{"formula": "Mo(110)/monoclinic HfO2(010)/Mo(110) with an excess of 5.6 O atoms nm⁻²", "case": "H on O's site (1.8 Å into the monoclinic HfO2(010) from the electrode's outer plane; nearest its centre are H at 0.0 Å, Mo at 1.8 Å and Hf at 2.1 Å) in a stack", "xc": "PBEsol on r²SCAN geometries", "remark": "atoms' shifts narrowly missed their lab check; one small model of the interface", "initial-state O 1s binding energy shift due to the defect, for a single atom 3.5 Å from the defect centre [eV]": 0.06, "initial-state Mo 3d binding energy shift due to the defect, for a single atom 3.6 Å from the defect centre [eV]": 0.01, "initial-state O 1s binding energy shift due to the defect, for a single atom 3.6 Å from the defect centre [eV]": 0.03}
{"formula": "o-HfO2", "sg": "Pca2_1, orthorhombic", "case": "Zr_Hf–Ti_Hf center, q = -1, S = 1/2, approximately C1 symmetry", "xc": "r²SCAN on HSE06 geometries", "remark": "the electron may be partly the host's own", "net spin magnetization summed over all Hf sites [electrons]": 0.02, "net spin magnetization summed over all O sites [electrons]": 0.07, "net spin magnetization summed over all Ti sites [electrons]": 0.89, "net spin magnetization summed over all Zr sites [electrons]": 0.01}
{"formula": "H2 adsorbed on Mo(110) precovered with 1.7 PhMe per nm²", "case": "cell cross-section 1.75 nm^2", "xc": "optB88-vdW//rev-vdW-DF2", "remark": "the same calculation in rev-vdW-DF2 missed its lab check on clean surfaces; it may split as it lands; the search may have missed a lower arrangement of the layer; the clean surface's cell may differ in width", "E_ads − E_ads(clean surface), positive if weaker [eV]": 0.05}
{"formula": "reaction Ir(hfac)(CO)2* → Ir(CO)2* + hfac* on Ir(211) precovered with 7.7 O per nm²", "case": "1.82 nm² cell, hfac: hexafluoroacetylacetonate", "xc": "harmonic transition-state theory on rev-vdW-DF2", "remark": "this method missed its lab check on clean surfaces' barriers; may be too fast, as any rise to the separated fragments isn't counted", "log10 of the rate constant of the forward reaction in s⁻¹ at 200 °C": 3.3, "log10 of the rate constant of the forward reaction in s⁻¹ at 300 °C": 5.1, "log10 of the rate constant of the forward reaction in s⁻¹ at 400 °C": 6.4, "log10 γ (reaction probability per gas-phase collision with the surface, no blocking by the layer, 300 °C)": -1.9}
{"formula": "reaction Rh(C2H4)(Cp)* → Rh(C2H4)* + (Cp)* on Rh(100)", "xc": "harmonic transition-state theory on RPBE//rev-vdW-DF2", "remark": "the barrier may be far too high, as the path may not begin at the reactant's lowest pose", "lg(k_rev/s⁻¹) at 300 °C, site-normalised, unit coverages": 2.4}
{"formula": "TiN(111) with one monolayer of O continuing the lattice at the next N sites, every third O carrying H", "case": "band of the antisymmetric Ti-O stretch of O bonded to three Ti (16 modes per cell), supercell cross-section 0.9 nm²", "xc": "rev-vdW-DF2", "remark": "an idealized termination", "average bond length for the stretching mode [angstrom]": 1.976}
{"formula": "wurtzite ZnO(0001) capacitor with N-terminated WN(0001) electrodes under short-circuit boundary conditions", "case": "film thickness 8 cation planes, NiAs-type WN electrodes strained to the film, sharp interfaces, single domain, plane index increasing in the direction of P", "xc": "r²SCAN+rVV10", "remark": "not checked against measurements; an electrode reconstructed", "out-of-plane polar cation–anion displacement δz in cation plane 7 [angstrom]": 0.63, "out-of-plane polar cation–anion displacement δz in cation plane 8 [angstrom]": 0.67}
{"formula": "W(110)/a-Al2O3/W(110) stack with 6.2 extra O atoms per nm²", "case": "W atom (bonded to 2 O at 2.18 to 2.26 Å and 10 W at 2.65 to 3.21 Å; 3.6 Å from the defect's centre; in the electrode's outer plane) at F on O's site (1.8 Å into the amorphous Al2O3 from the electrode's outer plane) in a stack", "xc": "r²SCAN ΔSCF", "remark": "atoms' shifts narrowly missed their lab check; one small model of the interface; the stack has a lower, rebuilt form; includes a wider rearrangement of the stack; atoms move off their sites", "Fermi-level-referenced W 4f7/2 binding energy (calibrated with one measured line) [eV]": 31.22, "W 4f binding energy shift with respect to the average peak position within the electrode without the defect [eV]": 0.10}
{"formula": "MgO", "case": "N_O–Ga_Mg center, charge +1, spin 1/2, about C2v symmetry, nucleus: Mg with 5 O at 2.04 to 2.13 Å and 1 N at 2.17 Å, 2.17 Å from the atom with the most spin, mean of 4 alike", "xc": "HSE", "remark": "the isotropic part lacks core polarization", "isotropic HFCC of magnesium-25 [MHz]": -0.33, "anisotropic ²⁵Mg hyperfine coupling constant b (A∥ = a + 2b) [MHz]": -1.01}
{"formula": "Mo on W's site in free-standing monolayer WSe2 (2H) under 4% biaxial tension", "xc": "HSE", "ground-state charge for electron chemical potential at midgap [e]": 0.00, "unique stable charge state [e]": 0.00}
{"formula": "hydrogen-covered InN(000-1)", "case": "reaction AlCH3(g) + H* → AlH(CH3)* (insertion in a surface bond) at a surface N atom, 3/4 ML H, 1.30 nm² supercell", "xc": "r²SCAN+rVV10", "remark": "not checked against measurements", "surface reaction barrier from the adsorbed reactant, E_act [eV]": 1.84, "apparent barrier referenced to separated reactants [eV]": -0.97, "ΔE‡_rev [eV]": 1.98}
{"formula": "dissociation of adsorbed CN into C and N adatoms on the Al-terminated NiAl(100) surface", "xc": "harmonic transition-state theory on optB88-vdW//rev-vdW-DF2", "remark": "the same calculation in rev-vdW-DF2 missed its lab check on barriers", "log10 of the rate constant of the forward reaction in s⁻¹ at 200 °C": -3.9, "log10 of the rate constant of the forward reaction in s⁻¹ at 300 °C": -1.0, "log10 of the rate constant of the forward reaction in s⁻¹ at 400 °C": 1.1, "lg(k_rev/s⁻¹) at 300 °C, site-normalised, unit coverages": -11.5}
{"formula": "dimerized Si0.5Ge0.5(100)-(2×1) with all dimer atoms singly capped by hydrogen", "case": "etch step (*Ge)(*Si)(*SiH)Ge(OH) + H2O(g) → (*Si)(*SiH)Ge(OH)2 + *GeH (H2O breaking the Ge-Ge back bond), at the Ge initially bonded to O (1.81 Å), Si (2.40 Å), Si (2.47 Å) and Ge (2.45 Å), breaking its 2.45 Å bond, 1.22 nm² cell", "xc": "transition-state theory on HSE06-D3(BJ)//r²SCAN+rVV10", "remark": "r2SCAN+rVV10 missed its lab check on barriers; one random arrangement of the alloy", "log₁₀ of the barrier-crossing rate (s⁻¹ per free site) from the gas phase at 25 °C and 1 Torr": -21.6, "log₁₀ of the barrier-crossing rate (s⁻¹ per free site) from the gas phase at 250 °C and 1 Torr": -11.7, "log₁₀ of the barrier-crossing rate (s⁻¹ per free site) from the gas phase at 600 °C and 1 Torr": -6.2, "log10 of the rate constant in s⁻¹ for passage from the adsorbed state through the TS at 25 °C": -18.8, "log10 of the rate constant in s⁻¹ for passage from the adsorbed state through the TS at 250 °C": -6.1, "log10 of the rate constant in s⁻¹ for passage from the adsorbed state through the TS at 600 °C": 0.7}
{"formula": "orthorhombic CN4Si2", "sg": "Aea2, orthorhombic", "case": "Mo_i center, atoms exchanged with reservoirs of the pure elements", "xc": "HSE", "remark": "a lower state may be missing; a hybrid suits this metal reservoir poorly; not checked against measurements", "formation energy with the Fermi level at midgap [eV]": 2.95, "energetically most favorable charge state, Fermi level halfway between VBM and CBM [e]": 0.00, "ΔEf(q = +3) with the Fermi energy at the VBM [eV]": -1.61, "ΔEf(q = +2) with the Fermi energy at the VBM [eV]": -0.71, "ΔEf(q = +1) with the Fermi energy at the VBM [eV]": 0.74, "ΔEf(q = 0) with the Fermi energy at the VBM [eV]": 2.95}
{"formula": "In-Ga-Zn oxide (amorphous, 3:2:1 metal atomic ratio)", "case": "O atom (neighbours Ga at 1.92 Å (which has 3 O), In at 2.13 Å (6 O), In at 2.16 Å (5 O); 3.0 Å from the defect) at an O vacancy (charge 0; the missing O was bonded to 3 In and 1 Ga; nearest metals Ga at 1.4 Å, In at 1.8 Å, In at 2.3 Å, In at 2.9 Å and Ga at 3.7 Å), 1 eV broadening, energies calibrated against the measured ZnO peak", "xc": "r²SCAN with half a core hole", "remark": "not checked against measurements; a learned potential made the glass; the structure isn't a minimum in HSE06", "cross section at the 1st of 3 maxima in the O K-edge NEXAFS spectrum [Mb]": 1.07, "cross section at the 2nd of 3 maxima in the O K-edge NEXAFS [Mb]": 0.89, "σ_peak (O K-edge XAS, peak 3 of 3) [Mb]": 0.85}
{"formula": "a-Ga-Zn-O (cation ratio Ga:Zn = 1:2)", "case": "Zn atom (bonded to 4 O at 1.95 to 2.04 Å), non-defective cell, melt-quench realization 7", "xc": "r²SCAN", "remark": "such values missed their lab check; a learned potential made the glass", "⁶⁷Zn quadrupole coupling constant (C_Q) [MHz]": 20.1, "electric field gradient asymmetry parameter": 0.42}
{"formula": "polar orthorhombic (Pca21) Hf0.25Zr0.75O2 with Sc on 12.5% of the cation sites and compensating vacancies on 3.12% of the O sites", "case": "cell and ions relaxed to zero stress, single Zr21Hf7Sc4O62 SQS cell", "xc": "GGA-PBEsol", "remark": "not checked against measurements", "a-axis lattice constant [angstrom]": 5.215, "lattice constant b [angstrom]": 5.045, "cell parameter c [angstrom]": 5.083}
{"formula": "hydroxylated anatase TiO2(001), with 4.7 terminal OH per nm²", "case": "reaction O-Ti(NMe2)3* → O-TiH(NMe2)2* + MeN=CH2 (β-hydride elimination; following O-H* + Ti(NMe2)4 → O-Ti(NMe2)3* + HNMe2; the grafted Ti is bonded to one O of the surface), 1.28 nm² cell", "xc": "r²SCAN+rVV10", "remark": "the saddle may be that of another motion; the starting surface has a lower form", "change in activation barrier due to zero-point energy [eV]": -0.15}
{"formula": "the reaction CH3CCC(CH3)O* → CH3CCCCH3* + O* on Co/Si-terminated CoSi2(110)", "xc": "r²SCAN+rVV10//rev-vdW-DF2", "remark": "the same calculation in rev-vdW-DF2 missed its lab check; the saddle has no imaginary mode on a rigid slab", "forward activation barrier from the adsorbed reactant [eV]": 0.65, "Ea,app (from the gas-phase reactant) [eV]": -2.78}
{"formula": "polar o-ZrO2 co-doped on the cation sublattice with Mg (6.25%) and W (6.25%)", "case": "zero pressure, single Zr28Mg2W2O64 SQS realization, uniform (no nucleation or domain walls) switching through the tetragonal phase", "xc": "DFT-LDA", "remark": "not checked against measurements", "energy barrier for polarization reversal [meV per formula unit]": 30.6, "energy difference between the reversed and initial states at fixed dopant positions [meV per formula unit]": -2.3, "spontaneous polarisation along c, taken as half the switched charge [μC cm⁻²]": 55.9}
{"formula": "a-In-Zn-O (cation ratio In:Zn = 1:2)", "case": "O atom (bonded to 1 In and 2 Zn; 2.64 Å from the defect) at an O vacancy with two H 4.3 Å away (charge 0; as two H on metals; the missing O was bonded to 4 In; the metals nearest to the vacant site are In at 2.2 Å, In at 2.7 Å, In at 2.7 Å, In at 2.9 Å and Zn at 3.0 Å)", "xc": "r²SCAN", "remark": "such values missed their lab check; a learned potential made the glass; includes a lasting rearrangement of the glass", "¹⁷O quadrupolar coupling constant C_Q [MHz]": 4.09, "electric field gradient asymmetry parameter": 0.40}
{"formula": "gaseous RuCl3", "case": "name: ruthenium trichloride", "xc": "binary-encounter-Bethe (BEB) theory on G0W0 levels//ωB97X-D3(BJ)", "remark": "not checked against measurements", "total electron-impact ionization cross section at the peak [Å²]": 15.4, "electron kinetic energy at the ionisation cross-section peak (E_peak) [eV]": 72}
{"formula": "ZrSiO4 glass", "case": "one H2O molecule, at one cell's bottleneck, in a ring of 4 Zr, 3 Si and 7 O atoms, centred 1.6 Å from the nearest atom of the undisturbed glass, closest contact H to O 1.71 Å", "xc": "PBE0-D3(BJ) on r²SCAN+rVV10 geometries", "remark": "not checked against measurements; a learned potential made the glass; for the intact gas, which may also react with the glass", "gas permeation barrier, taken as the maximum insertion energy along the easiest path through the glass with respect to the free gas [eV]": 0.66, "diffusion energy barrier ΔE_diff (top of the easiest pathway through the glass, with the lowest-energy site as zero) [eV]": 1.95}
{"formula": "zircon-type HfO4Si", "case": "Y_Hf–Y_Hf center, charge 0, spin 1, about C2h symmetry, nucleus: Hf with 8 O at 2.10 to 2.30 Å, 4.14 Å from the atom with the most spin, mean of 2 alike", "xc": "DD-PBE0 on HSE06 geometries", "remark": "the isotropic part lacks core polarization", "A_iso(¹⁷⁷Hf) [MHz]": -1.20, "axial part (A∥ − A_iso)/2 of the ¹⁷⁷Hf hyperfine tensor [MHz]": 0.11}
{"formula": "β-Si3N4(0001) surface terminated with 6.0 NH2 and 6.0 NH per nm²", "case": "band of the Si-N stretch of NH2 bonded to Si (one mode per cell) at the reacting site before the step N-Hf(NH2)(NMe2)2* + NH3 → N-Hf(NH2)2(NMe2)* + HNMe2 (earlier: Hf(NMe2)4 binds at N-H and loses NMe2 as HNMe2, then NH3 replaces the grafted group's NMe2 with NH2, releasing HNMe2), supercell cross-section 1.5 nm²", "xc": "rev-vdW-DF2", "average bond length for the stretching mode [angstrom]": 1.723}
{"formula": "CdTe", "case": "Pd_Cd center", "xc": "DD-RSH-CAM", "highest stable charge state [e]": 1}
{"formula": "interstitial O in the SiO2/Si(110) interface region", "case": "1.2 Å deep on the Si side of interface 2, 2 Si bonds for q = 0, 2 Si bonds for q = -2, EF = E_VBM(Si), μ from O2 molecules", "xc": "HSE", "remark": "one site in one model; its rebonding leaves an atom further out short of a bond; a charge may be bound only by the small cell; not checked against measurements", "ΔEf, charge state -1 [eV]": 0.23}
{"formula": "F on O's site in amorphous In-Zn oxide (In:Zn = 1:5)", "case": "at an O site originally bonded to Zn at 2.00 Å, Zn at 2.11 Å, In at 2.15 Å, In at 2.21 Å", "xc": "HSE", "remark": "a learned potential made the glass; not checked against measurements; one site in one model", "Fermi level, counted upwards from the conduction band minimum, at which the ion takes two electrons and parts into a neutral O vacancy and a distant ion (charge +1) [eV]": 0.68}
{"formula": "reduced-density amorphous InGaZnO4 (ρ = 4.75 g cm⁻³)", "case": "Zn atom (bonded to 4 O; 3.18 Å from the defect) at an O vacancy (charge +2; the missing O was bonded to 1 In and 3 Zn; nearest metals Zn at 2.0 Å, Zn at 2.5 Å, In at 2.5 Å, Zn at 2.9 Å and Zn at 3.2 Å)", "xc": "LAK on r²SCAN geometries", "remark": "such values missed their lab check; a learned potential made the glass", "⁶⁷Zn quadrupole coupling constant (C_Q) [MHz]": 38.4}
{"formula": "a-In-Zn-O (cation ratio In:Zn = 1:1)", "case": "O atom (bonded to 2 In and 2 Zn; 3.12 Å from the defect) at an O vacancy (charge 0; the missing O was bonded to 2 In and 2 Zn; nearest metals In at 1.4 Å, Zn at 1.7 Å, In at 2.6 Å, Zn at 2.7 Å and Zn at 3.0 Å)", "xc": "r²SCAN", "remark": "such values missed their lab check; a learned potential made the glass; it may ionize in a larger cell", "¹⁷O quadrupolar coupling constant C_Q [MHz]": -1.94, "electric field gradient asymmetry parameter": 0.44}
{"formula": "Si", "case": "K_Si center, neutral, off-center K, 1 unpaired electron, defect concentration 1×10²⁰ cm⁻³", "xc": "PBEsol (partly with r²SCAN force constants) + T-matrix and Boltzmann transport", "remark": "the same calculation in r2SCAN missed its lab check; leaves out scattering by the defect's spin or reorientation; from a small supercell, whose images affect the defect strongly; rough, as an atom is too loosely held to be harmonic; rough, as it relaxed to another structure than r2SCAN's; that move may be an artifact of one k-point; sensitive to a small gap between the defect's levels", "lattice thermal conductivity κL at room temperature in the mass-only approximation for defect scattering [W/mK]": 124, "κ_lat at room temperature with the defect modeled as a pure force-constant perturbation [W/mK]": 38.7}
{"formula": "Nb-N cleavage by F⁻(aq) in NbO(OH)2-NHNbO(OH)2 (oxidized Nb nitride surface, cluster model)", "case": "3 added explicit waters, c(etchant) = 1 mol/L, via initial addition of the new group to the metal", "xc": "ωB97M-V/C-PCM//B3LYP-D4", "remark": "this method missed its lab check; includes the metal's uptake of water; the metal may hold too few waters; forms with a further bridge, which can be much lower, were left out", "ΔGRC relative to isolated reactants (T = 25 °C) [kJ/mol]": -101.3, "relative Gibbs energy of TS1 (Nb-F formation, 25 °C, separated reactants taken as zero) [kJ/mol]": -92.9, "Gibbs free energy of TS2 (Nb–N bond cleavage) relative to the separated reactants at 25 °C [kJ/mol]": -108.4, "ΔGPC relative to isolated reactants (T = 25 °C) [kJ/mol]": -180.9}